Calculated properties

We ran HSE06 hybrid DFT on an In atom (bonded to 1 O at 2.10 Å and 2 As at 2.58 to 2.61 Å; 2.5 Å from the defect's centre; 0.7 Å into the In0.5Ga0.5As from the interface) at an O vacancy (charge +2; 0.8 Å into the amorphous Al2O3 from the interface) in a stack of cation-terminated In0.5Ga0.5As(001)/Al2O3 heterostructure (remark: one small model of the interface; the alloy is an ordered stand-in; atoms move off their sites) and found that its In IAO charge (ground state) is 0.74 e.

We ran r²SCAN+rVV10 on an N atom (bonded to 3 F, and to Hf of the surface) of intact adsorbed NF3 on clean m-HfO2(-111) (coverage = 0.76/nm2) (remark: at best metastable, as a reacted form is lower) and found that its d_min(N–F) is 1.36 Å, its d_max(N–F) is 1.37 Å, its N(adsorbate)-Hf(surface) bond distance is 2.59 Å and its vertical offset Δz from the highest non-H atom of the pre-adsorption surface is 1.4 Å.

When a pair made of O on the N site and H in an interstitial position (O_N–H_i) in h-BN (P63/mmc, #194) (experimental lattice parameters, charge state +1, Cs symmetry) is calculated with r2SCAN meta-GGA, the length of the H–B bond at the defect center in a supercell of 96 lattice sites with single-k-point sampling is 1.331 Å, the average O–B bond length (2 bonds of the defect O, 96-site supercell, single k-point) is 1.467 Å and the total spin moment m_spin is 1 μ_B.

We ran HSE06 on r²SCAN geometries on an H atom (neighbours In at 1.81 Å (which has 5 O), Zn at 1.82 Å (3 O); nearest O at 2.45 and 2.52 Å) at an O vacancy with one H 2.2 Å away (charge -1; as H on metal; the missing O was bonded to 2 In and 1 Zn; the metals nearest to the vacant site are In at 1.6 Å, Zn at 1.7 Å, In at 2.4 Å, Ga at 3.3 Å and In at 3.5 Å) in amorphous In-Ga-Zn oxide (In:Ga:Zn = 3:1:1) (remark: such values missed their lab check, which had only other elements; a learned potential made the glass; it may ionize in a larger cell; metals trap two of the electrons, and in HSE06 such forms are almost never as stable as charge +1) and found that its ²H quadrupolar coupling constant (C_Q) is 0.043 MHz and its electric-field-gradient (EFG) asymmetry η is 0.66.

We ran r2SCAN meta-GGA on an In atom (bonded to 6 O; 3.57 Å from the defect) at an O vacancy with one H 3.3 Å away (charge -1; as H on metal; the missing O was bonded to 2 Ga and 1 Zn; the metals nearest to the vacant site are Ga at 1.6 Å, In at 2.0 Å, Ga at 2.2 Å, Zn at 3.3 Å and In at 3.7 Å) in amorphous indium gallium zinc oxide with an atomic ratio of In:Ga:Zn = 10:1:1 (remark: such values missed their lab check, which had only other elements; a learned potential made the glass; it may ionize in a larger cell; metals trap two of the electrons, and in HSE06 such forms are almost never as stable as charge +1; includes a lasting rearrangement of the glass) and found that its indium-115 quadrupolar coupling C_Q is 146 MHz and its electric-field-gradient (EFG) asymmetry η is 0.56.

We ran binary-encounter-Bethe (BEB) theory on G0W0 levels//ωB97X-D3(BJ) on gaseous AlBrI (name: bromoiodoaluminium) (remark: not checked against measurements) and found that its electron collisional ionisation rate coefficient in a Maxwellian plasma with kT_e = 2 eV is 7.2e-16 m³/s, its electron collisional ionisation rate coefficient in a Maxwellian plasma with kT_e = 3 eV is 5.1e-15 m³/s, its electron collisional ionisation rate coefficient in a Maxwellian plasma with kT_e = 5 eV is 2.8e-14 m³/s and its electron collisional ionisation rate coefficient in a Maxwellian plasma with kT_e = 10 eV is 1.2e-13 m³/s.

We ran optB88-vdW//rev-vdW-DF2 on the reaction iPr-amd* → CH3CH(CH3)NC(CH3)NC(CH3)CH3* + H* on Al-terminated Ni2Al3(10-11) (iPr-amd: N,N'-diisopropylacetamidinate) (remark: the same calculation in rev-vdW-DF2 missed its lab check) and found that its intrinsic activation energy of the surface step, from the adsorbed reactant is 1.06 eV.

When a Si atom (bonded to 1 O at 1.61 Å and 3 Si at 2.33 Å; bonded to the added O; 6.4 Å into the Si from the interface) at interstitial O (charge 0; 7.9 Å into the Si from the interface) in a stack of SiO2-on-silicon system with (110) substrate orientation is calculated with PBEsol ΔSCF on HSE06 geometries (remark: atoms' shifts narrowly missed their lab check; one small model of the interface; the frozen core made Si's shifts 12% too large in test molecules), the ΔE_B(Si 2p) relative to the same atom in the defect-free system is 0.51 eV, the initial-state contribution to the Si 2p core-level shift relative to the same atom without the defect is 0.21 eV and the final-state relaxation contribution to the Si 2p BE shift vs. the same atom with no defect is 0.30 eV.

We ran HSE06 ΔSCF on r²SCAN geometries on a Zn atom (with a share of the trapped electrons; neighbours O at 1.92, 2.01 and 2.01 Å; nearest metal In at 2.52 Å; 1.91 Å from the defect) at an O vacancy with one H 3.5 Å away (charge -1; as H on metal; the missing O was bonded to 1 In and 3 Zn; the metals nearest to the vacant site are In at 1.6 Å, Zn at 1.9 Å, Zn at 2.6 Å, Zn at 2.6 Å and Zn at 3.0 Å) in amorphous In-Zn oxide (In:Zn = 1:5) (remark: not checked against measurements; a learned potential made the glass; metals trap two of the electrons, and in HSE06 such forms are almost never as stable as charge +1; includes a lasting rearrangement of the glass; without the cell's charged background, about 0.2 eV higher per unit of positive charge) and found that its Zn 2p binding energy relative to the average for zinc in the defect-free film is 0.39 eV.

We ran r²SCAN+rVV10 on rev-vdW-DF2 geometries on an ordered monolayer of the sulfonic acid C8H18O3S (R-SO3H → RSO3* + H*, R = octyl, H* on a surface anion) on clean α-Al2O3(1-102) surface (molecular coverage 2.74 nm⁻², 2 per periodic cell) (remark: not checked against measurements) and found that its reaction energy per molecule relative to the uncoated surface and gas-phase molecules (negative = favorable) is -4.19 eV.

When interstitial O in amorphous InGaZnO4 (mean over sites) is calculated with HSE06 (relaxed in HSE06) (remark: a learned potential made the glass; not checked against measurements; it may sooner change its charge at most sites; a lower hop is often missed), the lowest single-hop barrier (charge 0, the O-O bond passes to another pair of O) is 1.31 eV.

We ran rev-vdW-DF2 on Ni(Me-amd)2 adsorbed on Ni/Si-terminated NiSi(111) precovered with 2.6 H per nm² (1.54 nm² cell, Me-amd: N,N'-dimethylacetamidinate) and found that its Bader charge on the adsorbate (net) is -1.34 e, its ΔΦ (after minus before adsorption) is -1.51 eV and its wavenumber of the stiffest harmonic adsorbate mode is 3066 1/cm.